{"compound": "Rh3Sn4", "space_group": "R-3m", "system": "(10-11) surface, 10.5 Å film", "method": "r2SCAN meta-GGA", "surface energy [J/m²]": 1.01}
{"compound": "Ag8Al3", "space_group": "C2/m", "method": "r2SCAN meta-GGA", "lattice constant a [Å]": 9.203, "lattice constant b [Å]": 3.893, "lattice constant c [Å]": 10.57, "density [g/cm³]": 8.597, "mean distance to the nearest neighbour [Å]": 2.803, "β of the conventional cell [°]": 105.7}
{"compound": "Mn-Fe-Co-Ni compound MnFe5CoNi5", "space_group": "P4mm", "system": "substitutional Cr on the Fe site (site 4 of 5), 20% Cr doping", "method": "DFT (PBEsol)", "lattice constant a [Å]": 2.443, "lattice constant c [Å]": 21.29, "mean distance from the doped site to its 12 nearest neighbours [Å]": 2.474, "change in volume per atom [%]": -0.201}
{"compound": "Sc-Ir-Bi compound ScIrBi", "space_group": "F-43m", "method": "PET-OMAD-S (machine-learned potential)", "remark": "without LO-TO splitting", "highest zone-center phonon frequency [cm⁻¹]": 201}
{"compound": "Ag2HgGeS3Te", "space_group": "Cm", "system": "(010) surface, 12.0 Å film", "method": "HSE06 hybrid DFT", "ionization potential [eV]": 6.31}
{"compound": "Ta-W-Ru compound Ta5W4Ru", "system": "(110) slab, ~9 Å thick, outermost Ru replaced by Co", "method": "HSEsol", "density of states within about 0.2 eV of the Fermi level [states/eV per atom]": 0.616}
{"compound": "Mg6VZnO8 (magnesium vanadium zinc oxide)", "space_group": "P4/mmm", "method": "HSE06 hybrid DFT", "calculated widest gap near the Fermi level [eV]": 1.692, "calculated gap between filled and empty levels [eV]": 1.692, "largest spin moment on one atom [μB]": 2.382}
{"compound": "Ta-Cu compound Ta3Cu2", "space_group": "I4/mmm", "system": "neutral Ta vacancy defect (14-fold site), periodic cell with 25 atoms", "method": "r2SCAN+SOC", "density of states within about 0.4 eV of the Fermi level [states/eV per atom]": 0.576}
{"compound": "AuSO4", "space_group": "I-4", "method": "SOGGA", "remark": "doubtful: the average over energy may be far from the value at the Fermi level itself, and can even change the other way", "density of states within about 0.4 eV of the Fermi level [states/eV per atom]": 0.421}
{"compound": "Sr2Bi2O2Te3", "space_group": "C2/m", "method": "r2SCAN+D4", "remark": "doubtful", "mean electron effective mass [electron masses]": 0.34}
{"compound": "Ca2MgPd4Sb3", "space_group": "P-4m2", "system": "neutral Pd vacancy (site 1 of 3), 30-atom cell, from the pure elements", "method": "r2SCAN meta-GGA", "formation energy [eV]": 1.06}
{"compound": "Ca-La-In compound Ca2LaIn9", "space_group": "P4/mmm", "system": "substitutional Sc on the Ca site, 1-in-4 replacement", "method": "WC", "remark": "doubtful: it includes the strain energy of another functional's geometry", "substitution energy [eV]": 0.13}
{"compound": "hexagonal HfB2", "system": "substitutional Nb on the Hf site, 1-in-8 replacement", "method": "rev-vdW-DF2", "density of states within about 0.4 eV of the Fermi level [states/eV per atom]": 0.143}
{"compound": "HfPdSi (hafnium palladium silicide)", "space_group": "Pnma", "system": "(001) slab, slab thickness = 7.5 Å", "method": "r2SCAN meta-GGA", "mean distance to the nearest neighbour [Å]": 2.554, "distance between the film's outermost nuclei [Å]": 6.100, "shortest distance between two atoms [Å]": 2.459}
{"compound": "B2 RuAl", "method": "r2SCAN+rVV10", "density of states within about 0.4 eV of the Fermi level [states/eV per atom]": 0.728}
{"compound": "Mn3Sn2", "system": "(10-11) film, about 9 Å thick, with Ga for the outermost Sn", "method": "HSE06 hybrid DFT", "remark": "doubtful: the result may owe much to the strain of another method's geometry", "net magnetic moment [μB per atom]": 2.12}
{"compound": "SrCaAu4Al2", "space_group": "C2/m", "method": "PET-OMat-S (machine-learned potential)", "bulk modulus [GPa]": 52}
{"compound": "Hf2VC3 (hafnium vanadium carbide)", "space_group": "P-3m1", "system": "substitutional Ge on the C site (next to 3 Hf and 3 V), 1-in-12 replacement", "method": "PBEsol+SOC", "density of states within about 0.4 eV of the Fermi level [states/eV per atom]": 0.357}
{"compound": "Co-Cu compound Co5Cu", "space_group": "Pmn2_1", "method": "DFT (PBEsol)", "formation energy [eV per atom]": 0.07}
{"compound": "BaSrCo4O6 (barium strontium cobalt oxide)", "space_group": "C2/m", "method": "r2SCAN+rVV10", "remark": "doubtful: the cell and its end members may not have kept one structure", "energy of mixing from SrCo2O3 and BaCo2O3 in the Cmmm structure [meV/atom]": 5.460}
{"compound": "SrSn2Te3 (strontium tin telluride)", "space_group": "Pmc2_1", "system": "substitutional In on the Sn site (6-fold site), 1-in-8 replacement", "method": "DFT (PBEsol)", "substitution energy [eV]": 0.10}
{"compound": "Sc-In compound Sc3In7", "space_group": "P-1", "system": "substitutional Hf on the Sc site (next to 10 In and 2 Sc), 1-in-9 replacement", "method": "WC", "density of states within about 0.4 eV of the Fermi level [states/eV per atom]": 0.518}
{"compound": "Ta3MoAs4P4", "space_group": "Cm", "system": "Pb substituting for Ta (next to 5 As, 3 P and 3 Ta), 1 in 9", "method": "r2SCAN meta-GGA", "lattice constant a [Å]": 9.065, "lattice constant b [Å]": 3.398, "lattice constant c [Å]": 13.47, "mean distance from the doped site to its 11 nearest neighbours [Å]": 3.052, "change in volume per atom [%]": 2.466}
{"compound": "Bi3Se4", "space_group": "R-3m", "system": "Mg substituting for Bi (site 1 of 2), 1 in 12", "method": "optPBE-vdW", "remark": "doubtful: it includes the strain energy of another functional's geometry", "substitution energy [eV]": -2.10}